Calculated properties

Ca₂CrVO₇ (Cm, #8)
functional: r2SCAN+U shifted to the HSE06 gap
calculated onset above band gap: 1.44 eV
onset of direct absorption at 10 per μm: 4.02 eV
direct absorption at 589 nm: 0.00 per μm
efficiency of an ideal solar cell 0.5 μm thick by direct absorption: 4.3 %

YMg6Zn2 (P4/mmm)
functional: r2SCAN
interband ε2 (3 eV): 4.5
interband ε2 (5 eV): 2.4